Calculated properties

Compound, Symmetry, Theory, Energy of formation [eV per atom]
Bi2In2STe5, P2/m, r²SCAN+D3(BJ), -0.32